At the LDA level, MnCr<sub>2</sub>SiSe<sub>6</sub> (space group R3) (+2% (0001) biaxial strain, out-of-plane dimension fixed) shows a density of states within about 0.2 eV of the Fermi level of 0.276 states/eV per atom, a spin polarisation near the Fermi level of 46.78 % and a largest spin moment on one atom of 4.260 μB.
At the PBEsol level, La4SnSiGe4 (space group P4/m) (remark: doubtful) shows a density of states within about 0.2 eV of the Fermi level of 0.450 states/eV per atom.
At the r2SCAN level, CoNi (space group Pmma) (at 5 GPa) shows a density of states within about 0.2 eV of the Fermi level of 0.635 states/eV per atom, a mean Fermi velocity of 3.921 10⁵ m/s, a spin polarisation near the Fermi level of -59.34 %, a largest spin moment on one atom of 2.008 μB and an orbital moment of the most magnetic element of 0.074 μB. Experiment gives CoNi (Fm-3m) at ambient pressure an ordered moment of 1.8 μB (for Co, neutron diffraction).
At the r2SCAN level, MoRu<sub>3</sub> (space group Pmm2) (+1% [010] uniaxial strain) shows a density of states within about 0.2 eV of the Fermi level of 0.889 states/eV per atom, a mean Fermi velocity of 4.706 10⁵ m/s, an energy relative to the unstrained cell of 2.156 meV/atom and a uniaxial stress, positive in tension of 5.106 GPa.